{"compound": "Ge(100)-(2×1):Br with one Br per dimer atom", "system": "etch step (*Ge)2(*GeBr)GeBr + F2(g) → (*Ge)2GeBrF + *GeBrF (F2 breaking the Ge-Ge dimer bond), simulation box with 1.28 nm² in-plane area", "method": "HSE06-D3(BJ)//r²SCAN+rVV10", "remark": "not checked against measurements", "reactant adsorption energy (negative if bound) [eV]": 0.06, "product energy minus the sum of the isolated reactant energies [eV]": -5.31, "energy of reaction from isolated reactants to product at the most favorable site sampled [eV]": -6.06}
{"compound": "otherwise clean AlSb(110)", "system": "reaction PH3(g) + Cl* → PH2* + HCl(g) (exchange with a surface group; the molecule's H atom bonds to the surface group's Cl atom, and the rest of the molecule stays on the surface) at a surface Al atom, a neighbouring Sb bears H, 1.61 nm² cell", "method": "r²SCAN+rVV10", "remark": "not checked against measurements", "adsorption energy before reaction (negative if bound) [eV]": -1.17, "E(separated products) − E(separated reactants) [eV]": 1.13}
{"compound": "amorphous Si3N4 surface with 4.3 F/nm² and 4.3 NH/nm²", "system": "etch step (*N)2(*NH)SiF + HF(g) → (*N)2SiF2···*NH2 (HF adding across the Si-N back bond (to *NH)), reacting Si with initial Si–F 1.59 Å and Si–N 1.69, 1.80 and 1.84 Å, 1.16 nm² supercell", "method": "rev-vdW-DF2//r²SCAN+rVV10", "remark": "not checked against measurements; one patch of a glass that a learned potential made; one site of one small amorphous model; the surface is metastable, as it has a lower form", "reactant adsorption energy (negative if bound) [eV]": -0.47}
{"compound": "α-AlF3(01-12) at its sixfold-coordinated site", "system": "ligand transfer F* + B(CH3)3 → CH3* + BF(CH3)2, which hands CH3 to a top Al atom (originally bonded to 6 F), periodic surface cell, 1.92 nm² in area", "method": "rev-vdW-DF2//r²SCAN+rVV10", "remark": "not checked against measurements", "adsorption energy before reaction (negative if bound) [eV]": -0.55, "energy of reaction between the separated reactants and the separated products [eV]": 0.43, "E(adsorbed products) − E(separated reactants) [eV]": -0.67, "energy to desorb the gaseous product [eV]": 1.10}
{"compound": "α-cristobalite SiO2(101) with 4.9 single silanols per nm²", "system": "reaction O-Ta(NMe2)3(OH)* + H2O → O-Ta(NMe2)2(OH)2* + HNMe2 (co-reactant's ligand exchange; following O-H* + Ta(NMe2)5 → O-Ta(NMe2)4* + HNMe2 and then O-Ta(NMe2)4* + H2O → O-Ta(NMe2)3(OH)* + HNMe2; the grafted Ta is bonded to one O of the surface), 1.63 nm² cell", "method": "r²SCAN+rVV10", "remark": "not checked against measurements", "reactant adsorption energy (negative if bound) [eV]": -1.10, "net energy change from isolated reactants to isolated products [eV]": -0.59, "energy change on going from infinitely separated reactants to surface-bound products, before any desorb [eV]": -1.68, "energy of desorption of the volatile reaction product [eV]": 1.08}
{"compound": "clean (0001) surface of ruthenium", "system": "etch step CHF3(g) → CHF2 (on 2 Ru) + F (on 1 Ru) (CHF3 breaking its C-F bond), periodic surface cell, 1.01 nm² in area", "method": "rev-vdW-DF2//r²SCAN+rVV10", "remark": "not checked against measurements", "adsorption energy before reaction (negative if bound) [eV]": -0.14, "reaction energy with the separated reactants as the zero of energy [eV]": -0.54}
{"compound": "Cl-covered Ge(001)-2×1", "system": "reaction SiH2(g) + Cl* → SiH2Cl* (insertion in a surface bond) at a surface Sn atom next to Ge, 2.56 nm² cell", "method": "HSE06-D3(BJ)//r²SCAN+rVV10", "remark": "not checked against measurements; a structure isn't fully relaxed", "adsorption energy before reaction (negative if bound) [eV]": -1.83, "reaction energy with the separated reactants as the zero of energy, to the product [eV]": -3.30}
{"compound": "Si(110) surface with each topmost Si atom bonded to one H atom", "system": "etch step (*Si)(*SiH)2Si• + SF6(g) → (*Si)(*SiH)2SiF + SF5(g) (the dangling bond taking F from SF6), simulation box with 1.25 nm² in-plane area", "method": "r²SCAN+rVV10", "remark": "not checked against measurements", "reactant adsorption energy (negative if bound) [eV]": -0.18, "net energy change from isolated reactants to isolated products [eV]": -1.52, "final-state energy relative to the separated reactants (products still adsorbed) [eV]": -1.80, "E_des of the gaseous product [eV]": 0.28}